CaTiO2(OH)2 (space group #43); r2SCAN+rVV10; magnetic moment per atom: 0.00 μ_B/atom
MnFeAsO6 (space group #113); r²SCAN; largest atomic magnetic moment: 3.83 Bohr magnetons; magnetization: 0.00 T; energy change from FM to the most stable non-FM ordering: -82 meV per magnetic atom
B6As (space group R-3m); diffusion Monte Carlo on cohesion (with LDA's fixed nodes); cohesive energy E_coh from diffusion quantum Monte Carlo: 5.81 eV per atom
KTeO2F (space group Cm); r²SCAN; ion-clamped dielectric constant (r²SCAN): 2.99
BeSb2 (space group #164); r²SCAN; heat of formation: 0.09 eV per atom
Rh2TeBr4Cl (space group P-1); r2SCAN+D4; heat of formation: -0.59 eV per atom
BaAl2Si2 (space group #62); r2SCAN+D3; mass per unit volume: 3.57 g/cc; E_compound − E_competing phases: -88 meV/atom; Fermi-level density of states: 0.07 per eV per atom
K4VSb3O12 (space group #166); r²SCAN; heat of formation: -1.89 eV per atom
CsSnAs (space group #12); r2SCAN+rVV10; mass per unit volume: 5.06 g/cc; E_compound − E_competing phases: -8 meV/atom; cohesive energy: 2.95 eV per atom
K2Li4Te3 (space group #139); r²SCAN; magnetic moment per atom: 0.00 μ_B/atom
ErVO4 (space group I41/a); r²SCAN (remark: 4f moments left out); magnetic moment per atom: 0.00 μ_B/atom
BiAsTeSe2 (space group #14); HSE06; theoretical smallest direct gap: 1.47 eV